Calculated properties

1. MgZnGe2O4 (space group Cm): GGA-PBE (remark: doubtful) CBM effective mass 0.74 m₀
2. Ga5PAs4 (space group R3m), +1.5% biaxial strain in the (0001) plane, other dimensions held: LDA (remark: doubtful: the gap is so narrow that the bands may be inverted) CBM effective mass 0.02 m₀
3. alpha-LiAlO2: PBE+D3(BJ) CBM effective mass 0.51 m₀
4. KScHf2O6 (space group P4/mmm): GGA-PBE (remark: doubtful) CBM effective mass 0.96 m₀
5. B1 BaO: LDA CBM effective mass 0.46 m₀; vs measured: BaO (phase not stated): electron mass = 0.86 m_e (500 to 700 K, polaron, Hall mobility)
6. LaScF6 (space group P-3m1): GGA-PBE (remark: doubtful) CBM effective mass 6.51 m₀
7. Cs2PtC2 (space group P-3m1): PW91 CBM effective mass 0.34 m₀
8. Y2OSeTe (space group R3m): GGA-PBE CBM effective mass 0.46 m₀